First-principles data

rev-vdW-DF2 run on an adlayer of atomic P on Co/Si-terminated CoSi2(110), 1.21 nm² cell (remark: not checked against measurements) finished: mean formation energy per adsorbate (0.8 per nm², against PH3(g) and H2(g)) = -1.08 eV, mean formation energy per adsorbate (2.5 per nm², against PH3(g) and H2(g)) = -0.99 eV, mean formation energy per adsorbate (4.9 per nm², against PH3(g) and H2(g)) = -0.93 eV, mean formation energy per adsorbate (9.9 per nm², against PH3(g) and H2(g)) = -0.86 eV, mean formation energy per adsorbate (12.4 per nm², against PH3(g) and H2(g)) = -0.75 eV, mean formation energy per adsorbate (14.8 per nm², against PH3(g) and H2(g)) = -0.59 eV
r²SCAN run on molybdenum disilicide (space group I4/mmm, tetragonal), C11b structure, under a constant hydrostatic pressure of 8 GPa, in tension along [001], other stresses relaxed, stress and strain counted from the hydrostatic state finished: distance between the Mo-Si neighbours that the load stretches most (at 0% tensile strain) = 2.592 Å, distance between the Mo-Si neighbours that the load stretches most (at 1% tensile strain) = 2.619 Å, distance between the Mo-Si neighbours that the load stretches most (at 2.5% tensile strain) = 2.660 Å, distance between the Mo-Si neighbours that the load stretches most (at 5% tensile strain) = 2.731 Å, distance between the Mo-Si neighbours that the load stretches most (at 7.5% tensile strain) = 2.804 Å, distance between the Mo-Si neighbours that the load stretches most (at 10% tensile strain) = 2.879 Å
ωB97M-V/C-PCM//B3LYP-D4 run on reaction Si(OH)F₂-SiH₃ + H2O (Si-Si cleavage, aqueous, Si cluster model), 3 further explicit waters, in pure water, an alternative to the lowest path found, associative path (remark: this method missed its lab check) finished: Gibbs energy barrier at 25 °C (largest rise from the reactants or any minimum reached first) = 111.3 kJ/mol
r2SCAN on r2SCAN+rVV10 geometries run on bare (010) surface of NiSi (space group Pnma, b < a and b < c), O atom (bonded to H and C, and to Ni of the surface) of intact adsorbed CF3COOH, coverage 0.89 per nm² (remark: the thin slab distorts; the surface is metastable, as it has a lower form; at best metastable, as a reacted form is lower) finished: Bader charge of O (ground state) = -1.19 e, Bader charge of O (with the core hole, counting its charge) = -0.77 e, adsorbate's gain of Bader electrons with the core hole (which overstates the charge transfer) = 0.43